Simulation summary

Crystal	Space group	System	Method	Result
Ni4SiGe3	Pm	+1% uniaxial strain along [001]	GGA-PBEsol	mean density of states in a window of roughly ±0.2 eV centred on E$_{F}$ 0.304 states/eV per atom; ΔE vs. the undeformed cell 0.409 meV per atom; stress along the uniaxial loading direction (positive for tension) 1.251 GPa
InGaNSb	Pmm2, #25	-	r²SCAN+rVV10	mean density of states in a window of roughly ±0.2 eV centred on E$_{F}$ 0.276 states/eV per atom; average electron speed at the Fermi level 7.751 10⁵ m/s
Co$_{2}$AgAl$_{3}$	Cm, #8	-	SCAN	mean density of states in a window of roughly ±0.2 eV centred on E$_{F}$ 0.463 states/eV per atom
Ta6GeSi	Pm-3	-	GGA-PBEsol	mean density of states in a window of roughly ±0.2 eV centred on E$_{F}$ 1.044 states/eV per atom; VRH shear modulus G 72.83 GPa; isotropic Young's modulus in the Voigt–Reuss–Hill (VRH) scheme 195.8 GPa; elastic stiffness constant C$_{11}$ 362.6 GPa; elastic stiffness constant C$_{12}$ 132.9 GPa; elastic stiffness constant C$_{44}$ 53.23 GPa
AgIn	P4/mmm, #123	-	r²SCAN+D3(BJ)	mean density of states in a window of roughly ±0.2 eV centred on E$_{F}$ 0.313 states/eV per atom; average electron speed at the Fermi level 12.35 10⁵ m/s
Sn4C3Ge	Amm2	-	GGA-PBEsol	mean density of states in a window of roughly ±0.2 eV centred on E$_{F}$ 0.114 states/eV per atom
PtNi$_{3}$Ge$_{2}$Si$_{2}$	Pm, #6	+1.5% biaxial strain in the (001) plane	GGA-PBE	mean density of states in a window of roughly ±0.2 eV centred on E$_{F}$ 0.298 states/eV per atom; ΔE vs. the undeformed cell 4.432 meV per atom; mean in-plane normal stress in the tension-positive convention 3.422 GPa
AgNiAl$_{2}$	R3m, #160	-	GGA-PBEsol	mean density of states in a window of roughly ±0.2 eV centred on E$_{F}$ 0.495 states/eV per atom; average electron speed at the Fermi level 5.268 10⁵ m/s
ordered W$_{0.625}$Mo$_{0.375}$	P2, #3	+3.38% shear strain between [001] and [010]	r²SCAN	mean density of states in a window of roughly ±0.2 eV centred on E$_{F}$ 0.453 states/eV per atom; ΔE vs. the undeformed cell 8.132 meV per atom; shearing stress (τ) 4.805 GPa
layered LiTiS$_{2}$	P$\bar{3}$m1, #164	-	rev-vdW-DF2	mean density of states in a window of roughly ±0.2 eV centred on E$_{F}$ 0.480 states/eV per atom; average electron speed at the Fermi level 3.932 10⁵ m/s
Pt$_{4}$AuCuSn$_{2}$	Amm2, #38	-	GGA-PBE	mean density of states in a window of roughly ±0.2 eV centred on E$_{F}$ 0.354 states/eV per atom
AgInCuSn	Pm, #6	-1% uniaxial strain along [001]	GGA-PBEsol	mean density of states in a window of roughly ±0.2 eV centred on E$_{F}$ 0.347 states/eV per atom; ΔE vs. the undeformed cell 0.373 meV per atom; stress along the uniaxial loading direction (positive for tension) -0.465 GPa